## amorphous InGaZnO$_4$ surface at a coverage of 6.9 OH per nm², surface Zn atom (bonded to 3 O, and to O of the adsorbate; 1.0 Å below the adsorbate-free surface's top heavy atom) beside the adsorbed product of the step O-Mg(C5H5)* + H2O → O-Mg(OH)* + CpH (earlier: MgCp2 binds at O-H and loses Cp as CpH), coverage 0.86 per nm²
r2SCAN ΔSCF on r2SCAN+rVV10 geometries results
remark: its lab check passed, but had no case like this; one small patch, and a learned potential made the glass; the surface is metastable, as it has a lower form; the product may have lower forms
binding energy offset of the zinc 2p3/2 photoemission peak from the substrate's own peak: -0.10 eV
Zn 2p3/2 core-level shift excluding final-state screening, relative to the same line of the substrate: -0.56 eV
final-state component of the Zn 2p3/2 CLS (referenced to the substrate line): 0.46 eV

## hydroxylated wurtzite ZnO(0001) surface with 5.6 OH per nm² in bridge sites, surface Zn atom (bonded to 3 O, and to Cl of the adsorbate; 1.4 Å below the adsorbate-free surface's top heavy atom; one of 3 alike) beside reacted BCl3 (split into BCl (on O) and 2 × Cl (on Zn)), coverage 0.92 per nm²
HSE06 ΔSCF on r2SCAN+rVV10 geometries results
remark: its lab check passed, but had no case like this; the slab has an unscreened polarization field; the slab's own field lowers the top's lines by roughly 0.2 eV against the substrate's; other products may be lower
binding energy offset of the zinc 2p3/2 photoemission peak from the substrate's own peak: 0.48 eV

## β-Si3N4(0001) with 6.0 NH2 and 6.0 NH per nm², Zn atom (bonded to 2 C, and to N of the surface) of intact adsorbed ZnEt2, coverage 0.67 per nm²
r2SCAN ΔSCF on r2SCAN+rVV10 geometries results
remark: not checked against measurements
core-level Zn 2p3/2 binding-energy shift (relative to Zn bonded to 2 C in gaseous ZnEt2): -3.03 eV
initial-state part of the Zn 2p3/2 shift (relative to Zn bonded to 2 C in gaseous ZnEt2): -1.88 eV
final-state (screening) part of the Zn 2p3/2 shift (relative to Zn bonded to 2 C in gaseous ZnEt2): -1.15 eV

## pristine (010) facet of Pnma NiSi (smallest lattice constant b), Zn atom (in CH3Zn; bonded to C, and to 2 Si and 2 Ni of the surface) of reacted ZnMe2 (split into CH3Zn (on Ni and Si) and CH3 (on Si)), coverage 0.89 per nm²
r2SCAN ΔSCF on r2SCAN+rVV10 geometries results
remark: not checked against measurements; the thin slab distorts; the surface is metastable, as it has a lower form; other products may be lower
core-level Zn 2p3/2 binding-energy shift (relative to Zn bonded to 2 C in gaseous ZnMe2, after adding the adsorbate-free surface's work function): -2.72 eV
initial-state part of the Zn 2p3/2 shift (relative to Zn bonded to 2 C in gaseous ZnMe2, after adding the adsorbate-free surface's work function): 0.87 eV
final-state (screening) part of the Zn 2p3/2 shift (relative to Zn bonded to 2 C in gaseous ZnMe2, after adding the adsorbate-free surface's work function): -3.59 eV

## pristine α-Al$_2$O$_3$(0001), Zn atom (in CH3Zn; bonded to C, and to 2 O of the surface) of reacted ZnMe2 (split into CH3Zn (on O) and CH3 (on Al)), coverage 0.73 per nm²
HSE06 ΔSCF on r2SCAN+rVV10 geometries results
remark: not checked against measurements; other products may be lower
core-level Zn 2p3/2 binding-energy shift (relative to Zn bonded to 2 C in gaseous ZnMe2): -2.21 eV

## α-cristobalite SiO$_2$(101) slab with single (Q3) silanols at a coverage of 4.9 nm⁻², Zn atom (in C6H18HfN3OZn; bonded to O and N, and to 2 O of the surface) of the adsorbed product of the step Zn-O-H* + Hf(NMe2)4 → Zn-O-Hf(NMe2)3* + HNMe2 (earlier: ZnMe2 binds at O-H and loses Me as CH4, then H2O replaces the grafted group's Me with OH, releasing CH4), coverage 0.61 per nm²
HSE06 ΔSCF on r2SCAN+rVV10 geometries results
remark: not checked against measurements; the product may have lower forms
core-level Zn 2p3/2 binding-energy shift (relative to Zn bonded to 2 C in gaseous ZnMe2): -1.14 eV

## bare W(110), Zn atom (in C2H5Zn; bonded to C, and to 3 W of the surface) of reacted ZnEt2 (split into C2H5Zn (on W) and C2H5 (on W)), coverage 0.88 per nm²
PBEsol ΔSCF on r2SCAN+rVV10 geometries results
remark: not checked against measurements; other products may be lower
core-level Zn 2p3/2 binding-energy shift (relative to Zn bonded to 2 C in gaseous ZnEt2, after adding the adsorbate-free surface's work function): -2.46 eV

## gaseous diethylzinc (ZnEt2), Zn atom (bonded to 2 C), isolated molecule
PBEsol ΔSCF on r2SCAN+rVV10 geometries results
remark: its lab check passed, but lacked some of these elements
core-level Zn 2p3/2 binding-energy shift (relative to Zn bonded to 2 C in gaseous ZnMe2): -0.29 eV

## Ir(111), with a quarter layer of O in fcc hollows (2×2), Zn atom (in CH3Zn; bonded to C, and to 3 Ir of the surface) of reacted ZnMe2 (split into CH3Zn (on Ir) and CH3 (on Ir)), coverage 0.98 per nm²
r2SCAN ΔSCF on r2SCAN+rVV10 geometries results
remark: not checked against measurements; other products may be lower
core-level Zn 2p3/2 binding-energy shift (relative to Zn bonded to 2 C in gaseous ZnMe2, after adding the adsorbate-free surface's work function): -2.09 eV
initial-state part of the Zn 2p3/2 shift (relative to Zn bonded to 2 C in gaseous ZnMe2, after adding the adsorbate-free surface's work function): 0.89 eV
final-state (screening) part of the Zn 2p3/2 shift (relative to Zn bonded to 2 C in gaseous ZnMe2, after adding the adsorbate-free surface's work function): -2.98 eV

## bare Ru(0001), Zn atom (in CH3Zn; bonded to C, and to 3 Ru of the surface) of reacted ZnMe2 (split into CH3Zn (on Ru) and CH3 (on Ru)), coverage 0.99 per nm²
r2SCAN ΔSCF on r2SCAN+rVV10 geometries results
remark: not checked against measurements; other products may be lower
core-level Zn 2p3/2 binding-energy shift (relative to Zn bonded to 2 C in gaseous ZnMe2, after adding the adsorbate-free surface's work function): -2.79 eV
initial-state part of the Zn 2p3/2 shift (relative to Zn bonded to 2 C in gaseous ZnMe2, after adding the adsorbate-free surface's work function): 0.49 eV
final-state (screening) part of the Zn 2p3/2 shift (relative to Zn bonded to 2 C in gaseous ZnMe2, after adding the adsorbate-free surface's work function): -3.28 eV